DFT results

Crystal & Space group & System & Functional & Remark & Result \\
\hline
the aqueous half-reaction [Fe(C2H3O2)(H2O)5]²⁺ + e⁻ ⇌ [Fe(C2H3O2)(H2O)5]⁺ & - & ligand, in any protonation state: acetate & ωB97M-V/SMD//B3LYP-D4 with no outer waters and a literature proton hydration energy & this method missed its lab check; the method's mean absolute error on like measurements is 0.49 V & standard reduction potential vs SHE 1.46 V \\
a-InGaZnO4 & - & Zn atom (bonded to 4 O; 3.40 Å from the defect) at interstitial H (charge +1; as a hydroxyl; nearest metals Ga at 2.3 Å, Zn at 2.6 Å, In at 2.8 Å, In at 2.9 Å and In at 3.0 Å) & r²SCAN & such values missed their lab check; a learned potential made the glass; includes a lasting rearrangement of the glass & quadrupole coupling C_Q of ⁶⁷Zn 24.0 MHz; field-gradient asymmetry η 0.46 \\
Sr and Zr co-doped wurtzite GaN (25% and 25% of cation sites, respectively) & - & fully relaxed, single Ga24Sr12Zr12N48 SQS & r2SCAN+rVV10 & not checked against measurements & electromechanical coupling kt² 10.0 % \\
the reaction RuCl4* + B* → RuCl3* + BCl* on Ru(0001) & - & - & r2SCAN+rVV10//rev-vdW-DF2 & the same calculation in rev-vdW-DF2 missed its lab check; the saddle is only one stage's, and another may be higher; DFT didn't follow the whole path & activation barrier from the separately adsorbed reactants 0.70 eV \\
wurtzite AlN with Zn on 8.33% of the cation sites and Ti on 8.33% of the cation sites & - & stress-free, one quasi-random Al40Zn4Ti4N48 cell, single domain & HSE06 & not checked against measurements & piezoelectric constant e33 1.75 C/m²; piezoelectric constant e31 -0.57 C/m²; piezoelectric constant e15 -0.26 C/m²; piezoelectric constant e31,f of a clamped film -1.19 C/m² \\
hydroxylated α-cristobalite SiO2(101) (single silanols, 4.9 OH/nm²) & - & C atom (in C9H22N3, which has no bond to the surface; bonded to 3 H and C; one of 4 alike) of reacted N,N'-diisopropyl-N'',N''-dimethylguanidine (turned into C9H22N3 (with H from the slab, with no bond to the surface)), surface concentration Γ = 0.61 nm⁻² & r2SCAN on r2SCAN+rVV10 geometries & other products may be lower & Bader charge of C (ground state) 0.12 e; Bader charge of C (with the core hole, counting its charge) -1.09 e; adsorbate's gain of Bader electrons with the core hole (which overstates the charge transfer) 0.05; range of the initial-state C 1s shifts over the like atoms (highest less lowest) 0.58 eV \\
InP & F-43m & extrinsic-type stacking fault on the (111) plane, image separation of 55 Å & r²SCAN & not checked against measurements; a shift away from the gap comes only from the repetition & calculated band gap narrowing -0.004 eV; valence band edge relative to the perfect crystal's 0.008 eV; conduction band edge relative to the perfect crystal's 0.012 eV \\
gas-phase dissociation TeMe(NHMe) → Te(NHMe) + CH3 & - & - & PBE0-D3(BJ)//ωB97X-D3(BJ) & not checked against measurements & bond dissociation energy at 0 K 2.09 eV \\
Ir(acac)(CO) + Si2H6 → Ir(SiH3)2(acac)(CO) (oxidative addition, gas phase) & - & acac: acetylacetonate & ωB97X-D3(BJ) & - & Hirshfeld charge on the Ir in the first reactant 0.11 e; Si-Si distance (reacting bond in the second reactant) 2.33 Å; Si-Si Mayer bond order (reacting bond in the second reactant) 0.95; Hirshfeld charge on the Si at the reaction site in the second reactant 0.2 e \\
reaction Al(CH3)3Cl* → Al(CH3)2Cl* + CH3* on Al-terminated γ-TiAl(110) & - & - & harmonic transition-state theory on rev-vdW-DF2 & this method missed its lab check on barriers & log10 of the forward rate constant in s⁻¹ (200 °C) 9.0; log10 of the forward rate constant in s⁻¹ (300 °C) 9.6; log10 of the forward rate constant in s⁻¹ (400 °C) 10.0; log10 of the backward rate constant in s⁻¹ (300 °C, per site at unit coverages) 5.0 \\
amorphous In-Zn-O with In:Zn = 1:1 & - & O atom (bonded to 3 In and 1 Zn at 2.07 to 2.23 Å), pristine, quenched model 4 & r2SCAN with semicore states & such values missed their lab check; a learned potential made the glass & quadrupole coupling C_Q of ¹⁷O 3.26 MHz \\
Si-I & - & substitutional sulfur impurity (S_Si), charge +1, spin 1/2, about C3v symmetry, nucleus: Si with 4 Si at 2.36 Å, 5.87 Å from the atom with the most spin, mean of 9 alike & r2SCAN on HSE06 geometries & - & net spin on the atom (in its Voronoi cell) 0.006 electrons \\
an isolated pair of neutral S and Mn atoms & - & lowest electronic state found, relative to the separate atoms & scalar-relativistic r2SCAN & not checked against measurements & interaction energy (1.1 Å apart) 38.45 eV; interaction energy (1.2 Å apart) 23.82 eV; interaction energy (1.3 Å apart) 14.10 eV; interaction energy (1.4 Å apart) 7.477 eV; interaction energy (1.5 Å apart) 2.983 eV; interaction energy (1.6 Å apart) 0.011 eV \\
Si impurity at the coincidence-matched Rh(111)/bilayer-graphene heterointerface & - & one solute per 0.81 nm² of interface, 13:16 surface-cell match, rotation angle 13.9°, graphene under -1.6% and -1.6% in-plane strain & RPBE+D4 & the same calculation in r2SCAN missed its lab check; an idealized interface, with no sites tried inside the graphene & Rice-Wang change in the work of separation per solute atom (negative if embrittling) (solute on the Rh fracture surface) -0.13 eV \\
MnP-type NiSi & Pnma & Co on Ni's site & r²SCAN & not checked against measurements & lowest principal value of the elastic dipole (positive if it expands the crystal) -1.8 eV; middle principal value of the elastic dipole (positive if it expands the crystal) -1.8 eV; highest principal value of the elastic dipole (positive if it expands the crystal) 0.1 eV \\
dissociation of adsorbed CCCC into 2 adsorbed C2 on the Al/Co-terminated CoAl(110) surface & - & - & harmonic transition-state theory on r2SCAN+rVV10//rev-vdW-DF2 & the same calculation in rev-vdW-DF2 missed its lab check on barriers; the program warned about an electronic state; the energy of spin polarization is rev-vdW-DF2's; the slab's lower magnetic state isn't used & log10 of the backward rate constant in s⁻¹ (300 °C, per site at unit coverages) 1.1 \\
an interstitial N2 molecule in amorphous In-Ga-Zn oxide (In:Ga:Zn = 2:3:1) & - & at a site beside a void where it rests at charge 0 as an N2 molecule, with N bonded to no metal, and N bonded to no metal, Fermi level at the conduction band minimum, against N2 gas & DD-PBE0 & a learned potential made the glass; not checked against measurements; without dispersion; one site in one model & formation energy (charge 0) 1.29 eV \\
tetragonal P42/nmc phase of ZrO2 with Sn on 3.12% of the cation sublattice and charge-uncompensated vacancies on 1.56% of the O sublattice & - & fully relaxed, single Zr31SnO63 SQS & LDA & the same calculation in r2SCAN+rVV10 missed its lab check & mean static permittivity (at fixed strain) 39.6; lowest principal static permittivity (at fixed strain) 21.5; middle principal static permittivity (at fixed strain) 47.9; highest principal static permittivity (at fixed strain) 49.4 \\
ion-pair production in the gas phase (e + IrHF → IrH⁺ + F⁻ + e) & - & - & PBE0-D3(BJ)//ωB97X-D3(BJ) & not checked against measurements; a ground state's spin is unsure & thermochemical threshold energy at 0 K 9.43 eV \\
reaction Mo(C6H6)2* → Mo(cyclo[CCHCHCHCHCH])(C6H6)* + H* on Mo(110) precovered with 4.6 O per nm² & - & in-plane cell area 1.75 nm² & harmonic transition-state theory on RPBE//rev-vdW-DF2 & may be too fast, as any rise to the separated fragments isn't counted & log10 of the forward rate constant in s⁻¹ (200 °C) 6.3; log10 of the forward rate constant in s⁻¹ (300 °C) 7.6; log10 of the forward rate constant in s⁻¹ (400 °C) 8.4 \\
reactant-side complex along the gas-phase abstraction path from AlH(CH3)2 + NH2 to AlH(CH2)(CH3) + NH3 & - & multiplicity = 2 & ωB97X-D3(BJ) & - & entropy at 298 K and 1 bar relative to the separated reactants -152.0 J/(mol K); Al-N distance (additional bond between the two reactants) 1.87 Å; Al-N Mayer bond order (additional bond between the two reactants) 0.89; H-N distance (additional bond between the two reactants) 2.03 Å; H-N Mayer bond order (additional bond between the two reactants) 0.22; total Hirshfeld charge on the first reactant's atoms 0.00 e \\
4H-SiC(000-1) with all other sites capped by H & - & reaction CH3* → CH2* + H* (decomposition of an adsorbed fragment; the group's H moves to a surface C atom that is two bonds from its site) at two neighbouring top atoms (C-CH3 and bare C), A = 0.98 nm² per surface cell & rev-vdW-DF2//r2SCAN+rVV10 & not checked against measurements & reaction energy -0.13 eV \\
amorphous HfO2 surface with an OH density of 6.7 nm⁻² & - & reaction O-H* + SiMe3(NMe2) → O-SiMe3* + HNMe2 (first ligand exchange), A = 1.19 nm² per surface cell & r2SCAN+rVV10 & one patch of a glass that a learned potential made & zero-point correction to the adsorption energy before reaction 0.01 eV; zero-point correction to the reaction energy (from the separated reactants to the separated products) 0.06 eV \\
gas-phase dissociation CF3OCHF2⁻ (in loosely held pieces) → CF3OCHF⁻ (rearranged) + F & - & parent molecule: difluoromethyl trifluoromethyl ether & ωB97M-V//ωB97X-D3(BJ) & not checked against measurements & dissociation energy at 0 K 2.44 eV \\
gaseous Co(O2CH) & - & name: (formato)cobalt & ωB97M-V without VV10//ωB97X-D3(BJ) & - & dipole moment 2.86 D \\
Ru(Me-amd)(CO)2 adsorbed on Al-terminated RuAl(100) & - & Me-amd: N,N'-dimethylacetamidinate & r2SCAN+rVV10//rev-vdW-DF2 & the same calculation in rev-vdW-DF2 missed its lab check; some starts fell apart, so it may be short-lived & formation energy (against Ru(s), CH4(g), NH3(g), H2O(g) and H2(g)) 6.21 eV \\
layered hexagonal (held flat) AlN with Gd on 8.33% of the cation sites & - & clamped to the wurtzite phase's (0001) plane at +2% biaxial strain, one quasi-random Al44Gd4N48 cell & r2SCAN+rVV10 & - & effective coordination number of Al 3.8; mean bond length of Al 1.877 Å; effective coordination number of Gd 4.6; mean bond length of Gd 2.197 Å; effective coordination number of N 3.6; mean bond length of N 1.882 Å \\
H_i in a-In-Ga-Zn-O (In:Ga:Zn = 5:1:3) & - & S2 (168-atom structural model) & HSE06 (relaxed in HSE06) & a learned potential made the glass; not checked against measurements; the RPA puts such levels lower in energy & transition level below conduction band (+1/-1, between each charge's most stable site, counting only the hydride at -1) -0.98 eV; transition level below conduction band (+1/-1, between each charge's most stable site) -0.81 eV \\
[Ni(C4H4O4)(H2O)5] in water & - & octahedral, triplet, ligand bound by 1 carboxyl O; ligand, in any protonation state: succinate & ωB97M-V/SMD//B3LYP-D4 with no outer waters & - & HOMO energy -9.822 eV; LUMO energy (may be a diffuse state) 0.594 eV; continuum solvation energy -239.2 kJ/mol; dipole moment 17.33 D \\
gadolinium–scandium co-doped tetragonal Hf0.5Zr0.5O2 (P42/nmc), on 6.25% and 6.25% of cation sites respectively, with 3.12% of O sites vacant as compensation & - & fully relaxed, single Hf14Zr14Gd2Sc2O62 SQS & LDA & not checked against measurements & shortest edge of the pseudocubic cell 5.040 Å; middle edge of the pseudocubic cell 5.041 Å; longest edge of the pseudocubic cell 5.083 Å \\
the gas-phase reaction SiCl2(C2H4) → SiCl2 + C2H4 & - & - & PBE0-D3(BJ) & not checked against measurements & bond dissociation enthalpy at 298 K 118.1 kJ/mol; reaction entropy at 298 K and 1 bar 169 J/(mol K) \\
gaseous AlF3(CO) & - & name: carbonyltrifluoroaluminium & binary-encounter-Bethe (BEB) theory on Hartree-Fock orbitals with an ωB97M-V threshold & not checked against measurements; its ionization threshold is unsure & electron-impact ionization rate coefficient (Maxwellian electrons, kT = 2 eV) 1e-17 m³/s; electron-impact ionization rate coefficient (Maxwellian electrons, kT = 3 eV) 2.1e-16 m³/s; electron-impact ionization rate coefficient (Maxwellian electrons, kT = 5 eV) 2.9e-15 m³/s; electron-impact ionization rate coefficient (Maxwellian electrons, kT = 10 eV) 2.7e-14 m³/s \\